DFT results

r²SCAN gives SrCuAlGe2 (space group I-4m2, #119) a real relative permittivity (n² − k²) at 633 nm of 6.4 and an imaginary dielectric function ε_2(633 nm) of 19.
r²SCAN gives Y3MgRhIr2Zn2 (space group Amm2) a real relative permittivity (n² − k²) at 633 nm of -2.0 and an imaginary dielectric function ε_2(633 nm) of 20.
r²SCAN gives AuCu3-type UGe3 (space group Pm-3m) a real relative permittivity (n² − k²) at 633 nm of -6.0 and an imaginary dielectric function ε_2(633 nm) of 32.
r²SCAN gives Sc2GaS4 (space group Fd-3m, #227) a real relative permittivity (n² − k²) at 633 nm of 4.2 and an imaginary dielectric function ε_2(633 nm) of 0.87.
r²SCAN gives Ba2Ag3GaAl4 (space group P-4m2, #115) a real relative permittivity (n² − k²) at 633 nm of -12 and an imaginary dielectric function ε_2(633 nm) of 16.
r²SCAN gives TaNbCo (space group Fmmm, #69) a real relative permittivity (n² − k²) at 633 nm of -3.0 and an imaginary dielectric function ε_2(633 nm) of 30.
r2SCAN+rVV10 gives Y4SnAsSe2 (space group P2/m, #10) a real relative permittivity (n² − k²) at 633 nm of 5.5 and an imaginary dielectric function ε_2(633 nm) of 8.1.
r²SCAN gives LaZn3Ga2 (space group C2/m, #12) a real relative permittivity (n² − k²) at 633 nm of 1.3 and an imaginary dielectric function ε_2(633 nm) of 29.
r²SCAN gives Nb4InB2P (space group P-6m2, #187) a real relative permittivity (n² − k²) at 633 nm of 8.5 and an imaginary dielectric function ε_2(633 nm) of 19.
r²SCAN gives CoNi (space group Pmma, #51) a real relative permittivity (n² − k²) at 633 nm of -17 and an imaginary dielectric function ε_2(633 nm) of 32.
r2SCAN+rVV10 gives Ba2Rh2GeSi (space group P4mm, #99) a real relative permittivity (n² − k²) at 633 nm of -0.19 and an imaginary dielectric function ε_2(633 nm) of 9.9.
r²SCAN gives CaAgSi (space group Imm2, #44) a real relative permittivity (n² − k²) at 633 nm of 13 and an imaginary dielectric function ε_2(633 nm) of 13.
r2SCAN+rVV10 gives Pt3GeBi5 (space group P31m, #157) a real relative permittivity (n² − k²) at 633 nm of -0.30 and an imaginary dielectric function ε_2(633 nm) of 30.
r²SCAN gives Sr2Tc2Ge2N (space group C2/m) a real relative permittivity (n² − k²) at 633 nm of 4.2 and an imaginary dielectric function ε_2(633 nm) of 15.
r²SCAN predicts that Sc4Cu2AuAl (space group R-3m, #166) has a real relative permittivity (n² − k²) at 633 nm of -0.20 and an imaginary dielectric function ε_2(633 nm) of 13.
r²SCAN gives VNi15Ge4 (space group P4/mmm, #123) a real relative permittivity (n² − k²) at 633 nm of -14 and an imaginary dielectric function ε_2(633 nm) of 30.
r²SCAN predicts that ErAgPb (space group P-62m, #189) has a real relative permittivity (n² − k²) at 633 nm of 10 and an imaginary dielectric function ε_2(633 nm) of 21.
r²SCAN gives HfMnSi (space group P-62m, #189) a real relative permittivity (n² − k²) at 633 nm of 3.4 and an imaginary dielectric function ε_2(633 nm) of 22.
r²SCAN gives bixbyite-type Tl2O3 a real relative permittivity (n² − k²) at 633 nm of 6.1 and an imaginary dielectric function ε_2(633 nm) of 3.0.
r²SCAN predicts that LaIr6Ge4 (space group P-6m2, #187) has a real relative permittivity (n² − k²) at 633 nm of 11 and an imaginary dielectric function ε_2(633 nm) of 21.
r²SCAN predicts that La2Pd3InSi4 (space group P-4m2) has a real relative permittivity (n² − k²) at 633 nm of 4.2 and an imaginary dielectric function ε_2(633 nm) of 16.
r²SCAN predicts that TmFe4B (space group P6/mmm) has a real relative permittivity (n² − k²) at 633 nm of -3.3 and an imaginary dielectric function ε_2(633 nm) of 23.
r2SCAN+rVV10 predicts that Y5BiTe5 (space group C2/m) has a real relative permittivity (n² − k²) at 633 nm of 7.5 and an imaginary dielectric function ε_2(633 nm) of 3.0.
r²SCAN gives W2Rh4Pt3 (space group C2/m) a real relative permittivity (n² − k²) at 633 nm of -10 and an imaginary dielectric function ε_2(633 nm) of 39.
r²SCAN gives MgNbRh2 (space group Fm-3m) a real relative permittivity (n² − k²) at 633 nm of 8.2 and an imaginary dielectric function ε_2(633 nm) of 14.
r²SCAN predicts that VCr3 (space group Cmcm, #63) has a real relative permittivity (n² − k²) at 633 nm of 24 and an imaginary dielectric function ε_2(633 nm) of 33.
r²SCAN predicts that Y3AuC (space group Pnma, #62) has a real relative permittivity (n² − k²) at 633 nm of 2.5 and an imaginary dielectric function ε_2(633 nm) of 14.
r²SCAN gives IrZnGe2 (space group Cmcm, #63) a real relative permittivity (n² − k²) at 633 nm of 10 and an imaginary dielectric function ε_2(633 nm) of 19.
r²SCAN predicts that Hf2Ti2N3 (space group C2/m, #12) has a real relative permittivity (n² − k²) at 633 nm of 3.7 and an imaginary dielectric function ε_2(633 nm) of 16.
r²SCAN predicts that Ba4Ag2N (space group I4/mmm, #139) has a real relative permittivity (n² − k²) at 633 nm of 2.2 and an imaginary dielectric function ε_2(633 nm) of 7.3.
r²SCAN gives CrFe4 (space group Fmmm) a real relative permittivity (n² − k²) at 633 nm of -1.5 and an imaginary dielectric function ε_2(633 nm) of 25.
r²SCAN predicts that Y2Pd2Ge (space group C2/c, #15) has a real relative permittivity (n² − k²) at 633 nm of -0.26 and an imaginary dielectric function ε_2(633 nm) of 18.